Ca2P2O7 [C2/m]; LDA; calculated E_gap: 5.14 eV [expt.: Ca2P2O7 (phase not stated): optical gap = 8.3 eV]
half-Heusler VRuSb [F-43m]; GW (G0W0@PBEsol); calculated Eg^dir: 1.483 eV
Sn2S2SeTe [P3m1]; LDA; density of electronic states g(E) within roughly 0.2 eV on either side of the Fermi level: 0.278 states/eV per atom
BiSb3STe5 [Pm], +2.4% uniaxial strain along [001], other dimensions held; rVV10 (remark: doubtful: the gap is so narrow that the bands may be crossed or inverted); calculated E_gap: 0.13 eV